First-principles data

r2SCAN run on Ta2Nb5VN8 in P3m1, no. 156, at 9 GPa finished: change in cell volume = -3.503 %
PBE run on CdZnSe2 in P3m1, no. 156 finished: average electron effective mass = 0.08 m0
PBEsol run on GeSnO3 in Pm-3m finished: volume per atom = 12.9 Å³ per atom
PBEsol run on RbSO2F in P2_1/m, no. 11, under biaxial strain of +2% in the (001) plane, other dimensions fixed (remark: doubtful) finished: average electron effective mass = 1.89 m0
PET-OMat-S (machine-learned potential) run on CoPdSi4 in R-3m, no. 166 (remark: doubtful: it relaxed to a cell whose proportions differ from the given one's by over 8%) finished: volume per atom = 14.5 Å³ per atom
PBEsol run on AlGa4As5 in I-4, no. 82 finished: theoretical band gap = 0.73 eV [experimental value: Al0.2Ga0.8As (alloy, F-43m): band gap 1.7 eV (film, host layers of quantum well solar cell)]
PET-OMAD-S (machine-learned potential) run on ZrTaNbSi6 in P2, no. 3 (remark: without LO-TO splitting) finished: top zone-centre optical mode = 375 1/cm
PET-OMat-S (machine-learned potential) run on Zr2AlN MAX phase finished: elastic stiffness coefficient c44 = 93.66 GPa
r2SCAN run on Zn2SiGeP4 in Pc, no. 7 finished: theoretical direct band gap = 1.638 eV
r2SCAN run on GaB3PSb2As in Pm finished: E_form = 0.17 eV atom⁻¹
PBEsol run on Hf3TiO8 in Pm-3m, no. 221 finished: hole effective mass mh* harmonically averaged over directions = 0.680 m0
r2SCAN run on InAlO3 in R-3c finished: average electron effective mass = 0.31 m0